{"formula": "BaTiGe3O9", "sg": "P-6c2", "xc": "r2SCAN", "remark": "signs depend on the cell's orientation", "second-order NLO tensor element d22 [pm/V]": 0.15}
{"formula": "orthorhombic LaN4NbSr2", "sg": "Pmn21, orthorhombic", "xc": "r2SCAN", "remark": "signs depend on the cell's orientation", "second-order NLO tensor element d33 [pm/V]": -19.1, "second-order NLO tensor element d32 [pm/V]": 7.32, "second-order NLO tensor element d31 [pm/V]": 6.30}
{"formula": "tetragonal AgBiMo2O8", "sg": "I-4, tetragonal", "xc": "r2SCAN", "remark": "signs depend on the cell's orientation", "second-order NLO tensor element d31 [pm/V]": -7.59, "second-order NLO tensor element d14 [pm/V]": 3.10}
{"formula": "monoclinic lithium hydrogen tartrate", "sg": "P21, monoclinic", "xc": "r2SCAN", "remark": "signs depend on the cell's orientation", "second-order NLO tensor element d23 [pm/V]": 0.41, "second-order NLO tensor element d14 [pm/V]": -0.19, "second-order NLO tensor element d22 [pm/V]": 0.11, "second-order NLO tensor element d16 [pm/V]": -0.08}